| crystal | symmetry | system | functional | remark | result |
|---|---|---|---|---|---|
| cubic aluminium | Fm-3m | (111) cleavage through a layer of interstitial F, 1 F per 4 primitive in-plane unit cells (planar density 3.63 × 10¹⁴ cm⁻²), electrically neutral cell, fracture plane between layers initially 2.30 Å apart | r2SCAN meta-GGA | - | decohesion stress at 2.2 Å opening without atomic relaxation 1.76 GPa |
| H_i in a-InGaZnO<sub>4</sub> | - | defect charge 0, Zn–H bond of 1.76 Å, H to nearest O 2.40 Å | r2SCAN meta-GGA | a learned potential made the glass | QTAIM charge of H -0.17 e |
| the reaction Ti(N(CH3)2)4* → Ti(N(CH3)2)3* + N(CH3)2* on Si-terminated C54-TiSi2(111) precovered with 8.8 Si per nm² | - | 1.82 nm² cell | RPBE//rev-vdW-DF2 | the barrier may be far too high, as the path may not begin at the reactant's lowest pose; the search may have missed a lower arrangement of the layer; DFT didn't follow the whole path | apparent activation energy relative to the gas-phase reactant 0.90 eV |
| Si(100)-(2×1):H with one H bonded to each Si of every dimer | - | band of the scissor of CH2 bonded to C and N (mixed with the antisymmetric deformation of CH3 bonded to C; antisymmetric deformation of CH3 bonded to N; 2 modes per cell) at the reacting site after the step Si-H* + Hf(NEtMe)4 → Si-Hf(NEtMe)3* + HNEtMe, 1.2 nm² supercell | r2SCAN+rVV10 | the product may have lower forms | participation of the named motion in the band 46 % |
| conversion of singlet octahedral [InF(OH)(H<sub>2</sub>O)<sub>4</sub>]⁺ to singlet trigonal bipyramidal [InF(OH)(H<sub>2</sub>O)<sub>3</sub>]⁺ in aqueous solution | - | water in the balanced reaction taken as liquid | r2SCAN-D4/SMD//B3LYP-D4 with no outer waters | not checked against measurements | ΔG°(25 °C) 18.4 kJ mol⁻¹ |
| alpha-Al2O3 | R-3c | S on O's site, net spin 0 μB at charge +2 and 1 μB at charge +1 | DD-r2SCAN + one-dimensional multiphonon theory with HSE06 coupling | one charge is never the lowest (negative U); a lower electronic state was found; one vibration describes it poorly; such values missed their lab check badly, and real capture can be far faster | direct multiphonon hole capture cross-section at 300 K, charge state +1 1.3e-17 cm² |
| vapor-phase Mn(CO) splitting into one manganese atom and CO | - | - | CCSD(T)//ωB97X-D3(BJ) | not checked against measurements | dissociation energy at 0 K 0.01 eV |
| Si-terminated Mo<sub>3</sub>Si(110) with an adlayer of NO | - | 1.35 nm² surface supercell | optB88-vdW//rev-vdW-DF2 | not checked against measurements | average E<sub>ads</sub> at 0.7 adsorbates/nm², negative for exothermic adsorption -2.32 eV; average E<sub>ads</sub> at 3.0 adsorbates/nm², negative for exothermic adsorption -2.31 eV; average E<sub>ads</sub> at 5.9 adsorbates/nm², negative for exothermic adsorption -2.27 eV; average E<sub>ads</sub> at 8.9 adsorbates/nm², negative for exothermic adsorption -2.15 eV |
| atomic O adsorbed on Ru(0001) precovered with 1.9 (EtCp) per nm² | - | 1.59 nm² cell | optB88-vdW//rev-vdW-DF2 | the same calculation in rev-vdW-DF2 missed its lab check on clean surfaces; the clean surface's cell may differ in width | change in adsorption energy relative to the clean surface (positive = weaker binding) 0.07 eV |
| MnP-type nickel monosilicide | Pnma | H interstitial, minimum-energy geometry along the jump path | r2SCAN meta-GGA | not checked against measurements | lowest eigenvalue of the elastic dipole tensor (positive for lattice expansion) 1.9 eV; middle principal value of the elastic dipole tensor P<sub>ij</sub> (positive = expands the crystal) 4.3 eV; highest principal component of the elastic dipole tensor, P<sub>max</sub> (positive for expansion of the host) 4.8 eV |
| α-cristobalite SiO<sub>2</sub>(101) surface with 4.9 single silanol groups per nm² | - | C atom (bonded to 3 H and C; one of 6 alike) of intact adsorbed Al(OiPr)3, adsorbed at an areal density of 0.61/nm² | HSE06 ΔSCF on r2SCAN+rVV10 geometries | not checked against measurements | core-level C 1s binding-energy shift (relative to C bonded to 3 H and C in gaseous Al(OiPr)3) -0.50 eV |
| gaseous CHF2 | - | name: difluoromethyl radical | binary-encounter-Bethe (BEB) theory on Hartree-Fock orbitals with an ωB97M-V threshold | not checked against measurements | total electron-impact ionization cross section Q<sub>ion</sub>(70 eV) 3.63 Å²; total electron-impact ionization cross section Q<sub>ion</sub>(100 eV) 3.91 Å²; total electron-impact ionization cross section Q<sub>ion</sub>(200 eV) 3.60 Å²; total electron-impact ionization cross section Q<sub>ion</sub>(500 eV) 2.38 Å²; total electron-impact ionization cross section Q<sub>ion</sub>(1000 eV) 1.51 Å² |
| bare RuAl (110) substrate | - | O atom (bonded to Mo) of intact adsorbed MoO2Cl2, adsorbed at an areal density of 1.00/nm² | r2SCAN ΔSCF on r2SCAN+rVV10 geometries | its lab check passed, but had no case like this; partly dissociated, with a bond stretched by over 18%; at best metastable, as a reacted form is lower | O 1s core-level binding energy relative to E<sub>F</sub> (calibrated against one experimental peak) 529.99 eV |
| w-GaN:Y with Y at 16.7% of cation sites | - | zero stress, one Ga<sub>40</sub>Y<sub>8</sub>N<sub>48</sub> special quasirandom structure (SQS) | r2SCAN meta-GGA | not checked against measurements | c-axis longitudinal acoustic velocity with piezoelectric stiffening 7.12 km/s |
| β-trisilicon tetranitride | P6<sub>3</sub>/m | Ge-for-Si substitution next to a C-for-N substitution, net charge +1, on the nitrogen lattice site with 3 N–Si bonds of 1.73 Å | r2SCAN meta-GGA | - | Bader charge of one N atom 2.2 Å from the defect center (lower value of the 2 types at that distance) -2.11 e; Bader charge on a single N atom at 2.2 Å from the defect centre, the higher of 2 distinct values there -1.87 e; atoms-in-molecules (AIM) charge of one nitrogen atom 2.3 Å from the defect's center -2.12 e; ⟨q<sub>Bader</sub>⟩ over 2 Si atoms at 2.4 Å from the defect centre 3.04 e; atoms-in-molecules (AIM) charge of one nitrogen atom 2.5 Å from the defect's center -2.08 e; atoms-in-molecules (AIM) charge of one silicon atom 2.7 Å from the defect's center 3.08 e |
| amorphous indium-zinc oxide (1:3 In:Zn) | - | O atom (bonded to 2 In and 3 Zn; to 2 In and 2 Zn without the defect; 3.79 Å from the defect) at interstitial H (charge -1; as a hydroxyl; nearest metals Zn at 2.2 Å, Zn at 2.3 Å, In at 2.5 Å, In at 2.6 Å and In at 2.6 Å) | r2SCAN meta-GGA | not checked against measurements; a learned potential made the glass; it may ionize in a larger cell; metals trap two of the electrons, and in HSE06 such forms are almost never as stable as charge +1; includes a lasting rearrangement of the glass; without the cell's charged background, about 0.2 eV higher per unit of positive charge; with the core hole its sign may differ | ΔE<sub>B</sub>(O 1s, initial state) with respect to the pristine-film O average 0.27 eV; O 1s binding energy shift in the initial-state approximation, relative to the same atom without the defect -0.13 eV |